crystal & space group & system & theory & remark & substitution energy [eV] \\
\hline
ScPd$_5$As & P4/mmm & substitutional aluminum impurity at the arsenic site (Al$_{As}$), 1 out of 4 & r²SCAN-L & doubtful: it includes the strain energy of another functional's geometry & -0.93 \\
BeHgS$_2$ & R3m & substitutional gallium impurity at the mercury site (Ga$_{Hg}$), 1 out of 13 & r²SCAN+SOC & doubtful: it includes the strain energy of another functional's geometry & -0.57 \\
CaPbF$_6$ & Fm$\bar{3}$m & substitutional vanadium impurity at the lead site, 1 out of 4 & r²SCAN & doubtful: the run may have ended in a false, metastable or unconverged electronic or spin state & -4.57 \\
Rb$_2$Zn$_3$S$_4$ & Ibam & substitutional tellurium impurity at the sulfur site (Te$_{S}$), 1 out of 16 & HSE & - & 0.88 \\
Ca$_3$Pt$_4$Zn$_7$ & P$\bar{1}$ & substitutional aluminum impurity at the zinc site (Al$_{Zn}$) (next to 3 Pt and 5 Zn), 1 out of 14 & SevenNet-0 (machine-learned potential) & - & -0.65 \\
CaLaCuSe2Te & Cmcm & Mg substituting for Cu, 1 in 6 & r²SCAN+rVV10 & - & -0.19 \\
InGa$_5$Sb$_6$ & P$\bar{4}$m2 & substitutional mercury impurity at the gallium site (Hg$_{Ga}$) (site 3 of 3), 1 out of 10 & r²SCAN+SOC & doubtful: it includes the strain energy of another functional's geometry & 0.84 \\
Sn$_3$Ge$_2$S$_2$Se$_8$ & P$\bar{3}$m1 & substitutional bismuth impurity at the sulfur site (Bi$_{S}$), 1 out of 6 & optB86b-vdW & doubtful: it includes the strain energy of another functional's geometry & 1.94 \\